clean α-Al2O3(0001) surface, etch step (*Br)2(*O)3AlBr → the surface without it + AlBr3(g) (AlBr3 leaving; once the site has reacted with 3 HBr), A_cell = 1.37 nm² / r²SCAN+rVV10 (remark: the saddle covers only part of the step) / Al-O distance at the transition state (a bond that the reaction breaks, shortest of 3) 1.76 Å / Al-O distance at the transition state (a bond that the reaction breaks, longest of 3) 3.12 Å / Br-Al distance at the transition state (a bond that the reaction breaks, shorter of two) 3.32 Å / Br-Al distance at the transition state (a bond that the reaction breaks, longer of two) 4.18 Å